Calculated properties

[PBEsol on r2SCAN geometries] Ru(0001)/a-SiO2/Ru(0001) MIM structure with 1.1 added oxygen atoms per nm², Si on Ru's site (in the electrode's outer plane; nearest its centre are Si at 0.0 Å, Ru at 2.5 Å and Ru at 2.5 Å) in a stack (remark: atoms' shifts narrowly missed their lab check; one small model of the interface): initial-state ΔBE(Ru 3d) due to the defect (avg. of 2 atoms, lower ΔBE of 2 site types 2.8 Å from defect center) = -0.08 eV, initial-state ΔBE(Ru 3d) due to the defect (single atom, higher ΔBE of 2 site types 2.8 Å from defect center) = 0.17 eV, initial-state contribution to the defect-induced O 1s binding-energy shift of an atom 3.2 Å from the defect's center = -1.07 eV, initial-state contribution to the defect-induced O 1s binding-energy shift of an atom 3.5 Å from the defect's center = -0.10 eV, initial-state contribution to the defect-induced Ru 3d binding-energy shift of an atom 3.5 Å from the defect's center = -0.03 eV, mean initial-state Ru 3d core-level shift (CLS) in binding energy due to the defect for 2 atoms at 3.7 Å from its centre = -0.05 eV